Relaxed structures from a DFT study of Br on S's site in Zn4SeS3 (P-43m)

They can include metastable forms and reference structures, such as a clean host or a free molecule. Learned potentials proposed many of the starting structures, and made any amorphous part.

A periodic cell (BrS17Se6Zn24, charge +1), relaxed in r2SCAN:
48
Lattice="-5.4591 -5.4591 5.4591 -5.4591 5.4591 5.4591 -5.4591 0 -10.9182" pbc="T T T"
Zn -7.047 1.228 -6.695
S -8.153 -2.711 -5.483
Se -5.433 -0.012 -5.454
S -8.218 2.747 -5.446
Zn -9.332 -4.225 -4.228
Zn -6.823 -1.411 -4.042
Zn -9.537 1.407 -4.042
S -8.155 0.022 -2.753
Br -10.912 -2.732 -2.736
S -2.729 -0.006 -2.734
S -10.917 2.738 -2.734
Zn -6.826 -4.056 -1.401
Zn -4.049 -1.397 -1.397
Zn -12.297 1.406 -1.428
Zn -6.838 1.417 -1.392
Zn -9.509 4.04 -1.406
Zn -9.328 -1.239 -1.241
S -8.155 -2.748 0.019
Se -10.931 0.012 0.01
Se -5.46 -0.007 -0.008
S -8.186 2.725 -0.007
Zn -9.508 -4.057 1.415
Zn -12.294 -1.426 1.409
Zn -6.844 -1.386 1.417
Zn -9.508 1.41 1.406
Zn -4.09 1.402 1.395
Zn -6.867 4.062 1.389
S -10.907 -2.738 2.723
S -5.468 -2.738 2.726
S -13.613 -0.023 2.743
S -8.19 0 2.725
S -2.761 -0.024 2.709
S -10.902 2.727 2.735
S -5.472 2.728 2.715
Zn -6.867 -4.06 4.035
Zn -9.532 -1.389 4.036
Zn -4.082 -1.429 4.042
Zn -6.868 1.409 4.043
Zn -4.092 4.045 4.036
S -8.22 -2.75 5.431
Se -5.444 0.012 5.439
Se -5.482 5.446 5.444
Se -10.915 -0.008 5.458
S -8.186 2.726 5.455
Zn -7.048 -1.238 6.686
Zn -9.536 1.417 6.842
Zn -6.865 4.042 6.857
S -8.22 0.019 8.201

A periodic cell (BrS17Se6Zn24, charge -1), relaxed in r2SCAN with forces of up to 0.12 eV/Å left:
48
Lattice="-5.4591 -5.4591 5.4591 -5.4591 5.4591 5.4591 -5.4591 0 -10.9182" pbc="T T T"
Zn -6.893 -1.434 -9.472
Zn -7.431 1.879 -7.399
Zn -9.624 -1.434 -6.725
Se -5.56 0.16 -5.672
S -8.066 -2.72 -5.509
S -8.317 2.725 -5.374
Se -11.094 -0.203 -5.251
Zn -9.175 -4.283 -4.266
Zn -6.735 -1.31 -4.162
Zn -4.068 1.304 -4.172
Zn -9.607 1.298 -4.08
S -2.726 -0.042 -2.779
S -8.052 0.087 -2.783
Br -10.24 -2.742 -2.707
S -10.883 2.735 -2.743
Zn -12.265 1.409 -1.472
Zn -4.044 -1.403 -1.413
Zn -6.78 1.474 -1.431
Zn -9.549 4.12 -1.387
Zn -9.106 -1.192 -1.213
Se -10.871 -0.027 -0.049
Se -5.462 -0.003 -0.018
S -8.174 2.744 -0.04
S -8.048 -2.767 0.074
Se -0.055 0.026 0.051
Zn -12.26 -1.511 1.325
Zn -9.498 1.415 1.365
Zn -4.032 1.385 1.41
Zn -6.831 4.016 1.399
Zn -6.799 -1.382 1.46
S -10.84 -2.754 2.643
S -2.868 -0.17 2.744
S -13.502 -0.109 2.719
S -8.163 0.04 2.707
S -10.893 2.749 2.684
S -5.486 -2.748 2.771
S -5.471 2.687 2.764
Zn -6.903 -4.082 4.028
Zn -9.525 -1.365 3.964
Zn -12.26 1.399 4.022
Zn -4.106 4.084 4.093
Zn -6.79 1.304 4.159
S -8.306 -2.775 5.299
S -8.178 2.722 5.434
Se -10.892 -0.011 5.452
Zn -9.536 1.463 6.855
Zn -7.404 -1.887 7.3
S -8.29 0.109 8.241

A periodic cell (BrS17Se6Zn24, atomic moments summing to 0.5 μB), relaxed in r2SCAN with forces of up to 0.11 eV/Å left:
48
Lattice="-5.4591 -5.4591 5.4591 -5.4591 5.4591 5.4591 -5.4591 0 -10.9182" pbc="T T T"
Zn -7.17 1.588 -7.09
Se -5.548 0.126 -5.623
S -8.099 -2.721 -5.514
S -8.272 2.744 -5.402
Se -11.036 -0.137 -5.339
Zn -9.216 -4.29 -4.287
Zn -6.785 -1.339 -4.134
Zn -9.578 1.338 -4.076
Zn -4.087 1.343 -4.122
S -5.454 -2.711 -2.767
S -2.748 -0.035 -2.772
S -8.091 0.067 -2.771
Br -10.449 -2.726 -2.741
S -10.891 2.735 -2.749
Zn -12.268 1.406 -1.462
Zn -6.802 -4.061 -1.417
Zn -4.059 -1.408 -1.406
Zn -6.809 1.462 -1.404
Zn -9.545 4.101 -1.398
Zn -9.17 -1.194 -1.203
Se -10.898 -0.017 -0.027
Se -5.47 -0.007 -0.019
Se -0.039 -0.001 0.011
S -8.2 2.742 -0.023
S -8.098 -2.77 0.052
Zn -12.27 -1.471 1.375
Zn -6.811 -1.394 1.436
Zn -9.513 1.406 1.391
Zn -4.069 1.385 1.401
Zn -6.85 4.032 1.392
S -5.479 -2.757 2.75
S -10.864 -2.741 2.693
S -13.547 -0.066 2.73
S -2.832 -0.109 2.707
S -8.173 0.011 2.708
S -5.475 2.693 2.744
Zn -6.894 -4.091 4.02
Zn -9.508 -1.381 4.015
Zn -4.132 -1.435 4.12
Zn -6.836 1.34 4.108
Zn -4.093 4.048 4.055
S -8.259 -2.791 5.374
S -8.186 2.719 5.441
Se -10.897 -0.02 5.457
Zn -9.529 1.427 6.85
Zn -6.881 4.027 6.876
Zn -7.152 -1.6 7.031
S -8.251 0.058 8.232

A periodic cell (BrS35Se12Zn48, charge +1), relaxed in r2SCAN:
96
Lattice="5.4591 10.9182 5.4591 5.4591 5.4591 -10.9182 -5.4591 10.9182 -5.4591" pbc="T T T"
Zn 1.389 14.954 -12.336
S 2.725 13.643 -10.93
Se 0.018 16.359 -10.903
S 2.759 19.09 -10.894
Zn 3.877 9.688 -9.685
Zn 1.372 12.344 -9.531
Zn 6.859 12.339 -9.508
Zn -1.41 14.962 -9.502
Zn 4.049 14.978 -9.532
Zn 1.402 17.78 -9.491
Zn 4.088 20.447 -9.495
Br 5.468 8.189 -8.189
S -2.727 10.918 -8.188
S 2.698 10.94 -8.174
S 0.005 13.66 -8.184
S 5.453 13.652 -8.197
S 2.734 16.376 -8.189
S 0.002 19.099 -8.18
S 5.464 19.099 -8.184
S 2.73 21.831 -8.189
S 8.184 21.83 -8.188
S 5.449 24.558 -8.191
Zn 1.368 9.507 -6.869
Zn -1.377 12.305 -6.884
Zn 4.064 12.337 -6.869
Zn 1.411 14.985 -6.851
Zn 6.855 14.983 -6.864
Zn 4.057 17.778 -6.856
Zn 1.393 20.441 -6.854
Zn 6.839 20.438 -6.873
Zn 4.047 23.233 -6.854
Zn 3.873 6.683 -6.682
Zn 7.054 9.694 -6.684
S 2.726 2.735 -5.46
Se 0.005 10.92 -5.457
S 2.728 13.638 -5.463
S 8.182 13.644 -5.467
S -2.702 13.667 -5.484
Se 0.011 16.385 -5.463
Se 5.451 16.369 -5.461
Se 10.892 16.362 -5.476
S 2.725 19.106 -5.466
S 8.165 19.086 -5.474
Se 5.457 21.838 -5.461
S 2.7 8.203 -5.434
Se 5.441 10.93 -5.439
Zn -3.875 12.141 -4.242
Zn -1.383 9.492 -4.08
Zn 1.41 12.314 -4.054
Zn 9.509 14.95 -4.062
Zn -1.354 14.976 -4.063
Zn 4.043 14.972 -4.067
Zn 1.412 17.778 -4.055
Zn 6.819 17.773 -4.057
Zn 4.044 20.436 -4.075
Zn 1.372 6.846 -4.036
Zn 4.068 9.505 -4.029
Zn 6.866 12.33 -4.035
S 2.727 5.457 -2.729
S -0.005 8.187 -2.724
S -2.702 10.898 -2.717
S 2.73 10.912 -2.731
S 0.008 13.642 -2.726
S 5.44 13.641 -2.734
S -2.692 16.397 -2.747
S 2.727 16.374 -2.731
S 8.16 16.353 -2.743
S 0.005 19.113 -2.745
S 5.44 19.105 -2.735
Zn 1.39 4.048 -1.43
Zn 4.053 6.848 -1.394
Zn -1.412 6.86 -1.419
Zn 1.403 9.516 -1.401
Zn -1.361 12.314 -1.392
Zn 4.051 12.308 -1.396
Zn 1.4 14.978 -1.403
Zn 6.827 14.951 -1.396
Zn -1.364 17.803 -1.394
Zn 4.043 17.768 -1.399
Zn 1.397 20.427 -1.421
Se 0.02 5.471 -0.012
S 2.727 8.183 -0.004
Se 0.011 10.908 0.006
Se 5.458 10.923 0.004
S 2.722 13.644 -0.003
Se 0.006 16.38 0.001
Se 5.456 16.378 -0.001
S 2.719 19.109 -0.004
Zn 4.055 9.515 1.385
Zn 1.409 12.317 1.406
Zn 6.867 12.314 1.398
Zn 4.046 14.976 1.384
Zn 1.406 17.776 1.404
S 2.733 10.913 2.729
S 5.454 13.649 2.714
Zn 4.058 12.324 4.027

A periodic cell (BrS35Se12Zn48, charge -1), relaxed in r2SCAN:
96
Lattice="5.4591 10.9182 5.4591 5.4591 5.4591 -10.9182 -5.4591 10.9182 -5.4591" pbc="T T T"
Se 0.003 16.382 -16.354
S 2.736 10.924 -13.638
S 0.005 13.645 -13.633
Zn 1.315 15.054 -12.257
Zn 4.083 12.22 -12.19
Zn 1.744 20.648 -12.12
Se -0.159 16.553 -11.087
S 2.704 13.671 -10.943
Se 5.473 21.851 -10.899
S 2.818 19.084 -10.827
Se 5.311 10.743 -10.733
Zn 6.786 12.24 -9.567
Zn -1.383 15.101 -9.603
Zn 1.321 17.716 -9.591
Zn 1.376 12.383 -9.543
Zn 4.036 14.958 -9.527
Zn 6.854 17.747 -9.51
Zn 4.1 20.453 -9.463
Zn 6.877 23.246 -9.492
Zn 3.496 9.019 -9.032
S -0.023 13.722 -8.256
Br 6.11 8.195 -8.206
S -2.711 10.914 -8.199
S 2.616 11.041 -8.154
S 5.455 13.638 -8.206
S 2.702 16.374 -8.224
S 0.003 19.088 -8.19
S 5.455 19.084 -8.189
S 2.721 21.849 -8.182
Zn 3.46 7.338 -7.344
Zn -1.338 12.338 -6.948
Zn 4.045 12.327 -6.888
Zn 1.396 14.968 -6.886
Zn 6.843 14.96 -6.871
Zn 4.034 17.759 -6.885
Zn 1.387 20.429 -6.873
Zn 6.836 20.448 -6.896
Zn 1.393 9.525 -6.828
Zn 4.047 23.254 -6.841
S -2.628 13.67 -5.55
S 8.099 19.043 -5.59
Se -0.052 10.911 -5.455
Se 5.449 10.894 -5.483
S 2.701 13.63 -5.461
S 8.184 13.636 -5.468
Se 5.411 16.343 -5.484
Se 0.024 16.386 -5.471
S 2.732 19.106 -5.478
Se 5.455 21.842 -5.466
S 2.722 2.73 -5.44
S 2.607 8.202 -5.309
Zn -3.702 12.101 -4.269
Zn 1.384 12.275 -4.071
Zn 6.83 12.308 -4.064
Zn -1.361 14.979 -4.063
Zn 4.03 14.955 -4.07
Zn 6.851 17.734 -4.08
Zn 1.423 17.776 -4.066
Zn 4.068 20.42 -4.073
Zn 1.357 6.797 -3.989
Zn -1.344 9.416 -4.028
Zn 4.054 9.481 -4.049
Zn 9.508 14.944 -4.037
S 8.072 16.22 -2.76
S 0.006 2.728 -2.723
S 2.703 5.425 -2.689
S -2.635 10.818 -2.697
S 2.717 10.896 -2.721
S 0.008 13.636 -2.724
S 5.398 13.597 -2.737
S 2.72 16.361 -2.726
S -2.614 16.475 -2.749
S 0.054 19.142 -2.742
S 5.44 19.088 -2.73
S -0.019 8.107 -2.647
Zn 4.044 6.844 -1.413
Zn 1.402 9.474 -1.4
Zn -1.373 12.304 -1.384
Zn 4.021 12.29 -1.379
Zn 6.794 14.891 -1.387
Zn 1.387 14.972 -1.391
Zn 4.054 17.757 -1.402
Zn -1.323 17.85 -1.392
Zn 1.421 20.461 -1.387
Zn 1.32 4.102 -1.314
S 2.716 8.147 0.01
Se 0.015 10.887 0.008
Se 5.457 10.912 0.007
S 2.708 13.636 0.014
Se 5.437 16.347 0.007
S 2.736 19.097 0
Zn 4.05 9.491 1.384
Zn 6.869 12.32 1.415
Zn 4.039 14.962 1.415
S 2.737 10.883 2.721
Zn 4.061 12.31 4.031

A periodic cell (BrS17Se6Zn24, charge +1), relaxed in HSE06:
48
Lattice="-5.4591 -5.4591 5.4591 -5.4591 5.4591 5.4591 -5.4591 0 -10.9182" pbc="T T T"
Zn -7.047 1.228 -6.695
S -8.153 -2.711 -5.483
Se -5.433 -0.012 -5.454
S -8.218 2.747 -5.446
Zn -9.332 -4.225 -4.228
Zn -6.823 -1.411 -4.042
Zn -9.537 1.407 -4.042
S -8.155 0.022 -2.753
Br -10.912 -2.732 -2.736
S -2.729 -0.006 -2.734
S -10.917 2.738 -2.734
Zn -6.826 -4.056 -1.401
Zn -4.049 -1.397 -1.397
Zn -12.297 1.406 -1.428
Zn -6.838 1.417 -1.392
Zn -9.509 4.04 -1.406
Zn -9.328 -1.239 -1.241
S -8.155 -2.748 0.019
Se -10.931 0.012 0.01
Se -5.46 -0.007 -0.008
S -8.186 2.725 -0.007
Zn -9.508 -4.057 1.415
Zn -12.294 -1.426 1.409
Zn -6.844 -1.386 1.417
Zn -9.508 1.41 1.406
Zn -4.09 1.402 1.395
Zn -6.867 4.062 1.389
S -10.907 -2.738 2.723
S -5.468 -2.738 2.726
S -13.613 -0.023 2.743
S -8.19 0 2.725
S -2.761 -0.024 2.709
S -10.902 2.727 2.735
S -5.472 2.728 2.715
Zn -6.867 -4.06 4.035
Zn -9.532 -1.389 4.036
Zn -4.082 -1.429 4.042
Zn -6.868 1.409 4.043
Zn -4.092 4.045 4.036
S -8.22 -2.75 5.431
Se -5.444 0.012 5.439
Se -5.482 5.446 5.444
Se -10.915 -0.008 5.458
S -8.186 2.726 5.455
Zn -7.048 -1.238 6.686
Zn -9.536 1.417 6.842
Zn -6.865 4.042 6.857
S -8.22 0.019 8.201

A periodic cell (BrS17Se6Zn24, charge -1), relaxed in HSE06:
48
Lattice="-5.4591 -5.4591 5.4591 -5.4591 5.4591 5.4591 -5.4591 0 -10.9182" pbc="T T T"
Zn -6.892 -1.43 -9.469
Zn -7.433 1.874 -7.396
Zn -9.626 -1.437 -6.711
Se -5.552 0.158 -5.669
S -8.061 -2.727 -5.506
S -8.319 2.717 -5.37
Se -11.098 -0.204 -5.253
Zn -9.179 -4.292 -4.268
Zn -6.736 -1.305 -4.167
Zn -4.071 1.305 -4.175
Zn -9.608 1.285 -4.08
S -2.733 -0.047 -2.783
S -8.048 0.087 -2.775
Br -10.232 -2.748 -2.701
S -10.874 2.735 -2.748
Zn -12.258 1.408 -1.476
Zn -4.048 -1.402 -1.408
Zn -6.777 1.48 -1.424
Zn -9.548 4.125 -1.39
Zn -9.11 -1.192 -1.206
Se -10.876 -0.029 -0.048
Se -5.462 0 -0.022
S -8.18 2.749 -0.038
S -8.044 -2.765 0.078
Se -0.059 0.028 0.055
Zn -12.259 -1.515 1.321
Zn -9.504 1.414 1.363
Zn -4.028 1.383 1.405
Zn -6.828 4.016 1.397
Zn -6.791 -1.377 1.46
S -10.838 -2.753 2.647
S -2.876 -0.176 2.75
S -13.495 -0.109 2.72
S -8.163 0.043 2.704
S -10.897 2.753 2.68
S -5.483 -2.748 2.774
S -5.471 2.684 2.764
Zn -6.903 -4.088 4.026
Zn -9.529 -1.356 3.965
Zn -12.258 1.399 4.025
Zn -4.106 4.085 4.093
Zn -6.787 1.3 4.16
S -8.311 -2.775 5.288
S -8.172 2.724 5.431
Se -10.894 -0.013 5.452
Zn -9.541 1.466 6.844
Zn -7.4 -1.871 7.285
S -8.296 0.121 8.238

A periodic cell (BrS17Se6Zn24, net moment 1 μB), relaxed in HSE06:
48
Lattice="-5.4591 -5.4591 5.4591 -5.4591 5.4591 5.4591 -5.4591 0 -10.9182" pbc="T T T"
Zn -7.161 1.578 -7.059
Zn -9.597 -1.416 -6.774
Se -5.544 0.139 -5.608
S -8.103 -2.704 -5.492
S -8.275 2.748 -5.396
Se -11.047 -0.136 -5.316
Zn -9.228 -4.277 -4.273
Zn -6.786 -1.321 -4.116
Zn -9.592 1.341 -4.061
S -5.451 -2.696 -2.764
S -2.739 -0.023 -2.769
S -8.099 0.082 -2.76
Br -10.472 -2.734 -2.717
S -10.896 2.749 -2.739
Zn -6.801 -4.045 -1.416
Zn -4.057 -1.387 -1.405
Zn -12.27 1.426 -1.443
Zn -6.811 1.473 -1.398
Zn -9.549 4.116 -1.394
Zn -9.189 -1.187 -1.201
Se -10.899 0.002 -0.013
Se -5.469 0.004 -0.011
Se -0.042 0.007 0.014
S -8.203 2.758 -0.023
S -8.093 -2.753 0.054
Zn -9.533 -4.101 1.337
Zn -12.271 -1.464 1.379
Zn -6.815 -1.377 1.447
Zn -1.424 -1.419 1.421
Zn -9.507 1.425 1.397
Zn -4.066 1.399 1.406
Zn -6.848 4.037 1.398
S -10.866 -2.737 2.691
S -13.546 -0.056 2.739
S -2.832 -0.09 2.718
S -8.177 0.024 2.722
S -5.472 -2.733 2.758
S -5.477 2.702 2.753
Zn -6.884 -4.076 4.019
Zn -9.516 -1.373 4.017
Zn -6.83 1.344 4.124
Zn -4.092 4.056 4.058
S -8.259 -2.781 5.375
S -8.184 2.736 5.442
Se -10.898 -0.008 5.464
Zn -9.532 1.45 6.849
Zn -7.18 -1.61 7.065
S -8.259 0.079 8.245

A periodic cell (BrS17Se6Zn24, net moment 1 μB), relaxed in HSE06:
48
Lattice="-5.4591 -5.4591 5.4591 -5.4591 5.4591 5.4591 -5.4591 0 -10.9182" pbc="T T T"
Zn -7.172 1.603 -7.1
Se -5.561 0.137 -5.635
S -8.095 -2.714 -5.509
S -8.274 2.742 -5.4
Se -11.04 -0.152 -5.317
Zn -9.217 -4.287 -4.283
Zn -6.774 -1.335 -4.134
Zn -9.583 1.332 -4.073
Zn -4.085 1.339 -4.138
S -2.746 -0.029 -2.777
S -8.09 0.066 -2.775
S -10.892 2.74 -2.753
Br -10.449 -2.728 -2.742
Zn -12.261 1.412 -1.457
Zn -6.805 -4.058 -1.427
Zn -4.057 -1.399 -1.407
Zn -6.812 1.463 -1.409
Zn -9.553 4.105 -1.396
Zn -9.173 -1.198 -1.208
Se -10.896 -0.019 -0.027
Se -5.476 -0.005 -0.018
Se -0.037 -0.005 0.013
S -8.199 2.75 -0.029
S -8.087 -2.766 0.053
Zn -12.263 -1.478 1.372
Zn -6.815 -1.388 1.446
Zn -9.51 1.41 1.382
Zn -4.068 1.379 1.403
Zn -6.849 4.031 1.394
S -10.859 -2.752 2.687
S -13.546 -0.076 2.73
S -2.828 -0.111 2.715
S -8.181 0.02 2.718
S -10.903 2.75 2.691
S -5.476 2.689 2.743
S -5.476 -2.756 2.75
Zn -6.888 -4.094 4.021
Zn -9.515 -1.383 4.015
Zn -4.138 -1.434 4.131
Zn -6.821 1.33 4.117
Zn -4.096 4.045 4.054
S -8.259 -2.794 5.373
S -8.187 2.714 5.431
Se -10.902 -0.013 5.455
Zn -9.527 1.429 6.849
Zn -6.885 4.024 6.87
Zn -7.158 -1.615 7.046
S -8.248 0.06 8.239

A periodic cell (BrS17Se6Zn24, charge +1), relaxed in DD-RSH-CAM:
48
Lattice="-5.4591 -5.4591 5.4591 -5.4591 5.4591 5.4591 -5.4591 0 -10.9182" pbc="T T T"
Zn -7.03 1.242 -6.708
S -8.161 -2.706 -5.476
Se -10.896 0.006 -5.471
Se -5.43 -0.004 -5.461
S -8.214 2.754 -5.452
Zn -9.347 -4.212 -4.215
Zn -6.815 -1.409 -4.049
Zn -9.536 1.413 -4.046
S -8.161 0.017 -2.761
Br -10.917 -2.732 -2.735
S -2.729 -0.009 -2.735
S -10.916 2.741 -2.735
S -5.447 2.72 -2.736
Zn -6.823 -4.061 -1.399
Zn -4.05 -1.396 -1.393
Zn -12.297 1.413 -1.422
Zn -6.839 1.412 -1.395
Zn -9.511 4.044 -1.404
Zn -9.344 -1.249 -1.252
S -8.161 -2.751 0.011
Se -10.937 0.006 0.001
Se -5.465 -0.01 -0.008
Se -0.024 -0.002 -0.006
S -8.19 2.722 -0.008
Zn -9.509 -4.061 1.412
Zn -12.291 -1.425 1.409
Zn -6.847 -1.391 1.412
Zn -9.516 1.404 1.402
Zn -4.093 1.398 1.39
Zn -6.866 4.063 1.385
S -5.469 -2.739 2.727
S -13.617 -0.019 2.743
S -8.187 0.001 2.725
S -2.757 -0.019 2.706
S -10.902 2.728 2.737
S -5.473 2.726 2.713
Zn -6.865 -4.063 4.037
Zn -9.529 -1.391 4.039
Zn -4.083 -1.426 4.041
Zn -6.861 1.405 4.049
Zn -4.101 4.05 4.039
S -8.212 -2.753 5.438
Se -10.91 -0.01 5.459
S -8.186 2.721 5.459
Zn -7.032 -1.247 6.7
Zn -9.536 1.412 6.847
Zn -6.863 4.045 6.854
S -8.213 0.017 8.21

A periodic cell (BrS17Se6Zn24, charge -1), relaxed in DD-RSH-CAM:
48
Lattice="-5.4591 -5.4591 5.4591 -5.4591 5.4591 5.4591 -5.4591 0 -10.9182" pbc="T T T"
Zn -6.89 -1.433 -9.467
Zn -7.412 1.858 -7.381
Zn -9.635 -1.44 -6.694
Se -5.58 0.185 -5.697
S -8.058 -2.724 -5.5
S -8.32 2.706 -5.361
Se -11.124 -0.23 -5.227
Zn -9.182 -4.293 -4.264
Zn -6.731 -1.293 -4.177
Zn -4.081 1.295 -4.186
Zn -9.618 1.269 -4.082
S -5.443 -2.7 -2.783
S -2.738 -0.048 -2.789
S -8.045 0.089 -2.779
S -10.863 2.737 -2.75
Br -10.238 -2.748 -2.7
Zn -12.254 1.415 -1.477
Zn -6.802 -4.058 -1.435
Zn -4.052 -1.399 -1.407
Zn -6.775 1.484 -1.424
Zn -9.557 4.137 -1.385
Zn -9.111 -1.194 -1.208
Se -10.882 -0.032 -0.054
Se -5.459 0.01 -0.015
S -8.186 2.752 -0.042
S -8.046 -2.769 0.084
Se -0.059 0.023 0.055
Zn -12.257 -1.519 1.321
Zn -9.51 1.416 1.359
Zn -4.009 1.387 1.412
Zn -6.828 4.011 1.397
Zn -6.789 -1.375 1.463
S -10.831 -2.756 2.642
S -13.494 -0.114 2.724
S -8.161 0.054 2.7
S -5.482 -2.748 2.778
S -2.875 -0.189 2.764
S -5.471 2.677 2.767
Zn -6.903 -4.093 4.025
Zn -9.53 -1.346 3.959
Zn -4.094 4.08 4.089
Zn -6.779 1.29 4.168
S -8.307 -2.766 5.279
S -8.166 2.725 5.423
Se -10.898 -0.011 5.455
Zn -9.54 1.473 6.839
Zn -7.383 -1.861 7.276
S -8.291 0.129 8.233

A periodic cell (BrS17Se6Zn24, net moment 1 μB), relaxed in DD-RSH-CAM:
48
Lattice="-5.4591 -5.4591 5.4591 -5.4591 5.4591 5.4591 -5.4591 0 -10.9182" pbc="T T T"
Zn -7.169 1.605 -7.085
Zn -9.599 -1.417 -6.766
Se -5.557 0.155 -5.624
S -8.099 -2.703 -5.492
S -8.279 2.747 -5.394
Se -11.055 -0.144 -5.305
Zn -9.225 -4.279 -4.275
Zn -6.784 -1.311 -4.124
Zn -9.592 1.337 -4.061
S -5.452 -2.69 -2.768
S -2.741 -0.024 -2.774
S -8.096 0.085 -2.76
Br -10.466 -2.725 -2.723
S -10.892 2.75 -2.74
Zn -6.8 -4.041 -1.42
Zn -4.056 -1.385 -1.405
Zn -12.266 1.425 -1.444
Zn -6.813 1.482 -1.397
Zn -9.555 4.123 -1.391
Zn -9.185 -1.187 -1.197
Se -10.904 -0.005 -0.012
Se -5.476 0.004 -0.015
Se -0.049 0.012 0.021
S -8.209 2.762 -0.022
S -8.09 -2.757 0.058
Zn -9.539 -4.106 1.329
Zn -12.271 -1.473 1.384
Zn -1.427 -1.422 1.425
Zn -9.512 1.424 1.396
Zn -4.065 1.39 1.403
Zn -6.845 4.032 1.399
Zn -6.81 -1.379 1.452
S -10.856 -2.738 2.695
S -13.545 -0.058 2.741
S -2.835 -0.093 2.724
S -8.175 0.027 2.72
S -5.466 -2.738 2.759
S -5.474 2.697 2.754
Zn -6.886 -4.078 4.013
Zn -9.508 -1.371 4.022
Zn -6.827 1.34 4.127
Zn -4.098 4.059 4.064
S -8.252 -2.781 5.379
S -8.184 2.734 5.439
Se -10.9 -0.008 5.462
Zn -9.528 1.443 6.846
Zn -7.169 -1.619 7.076
S -8.255 0.073 8.247
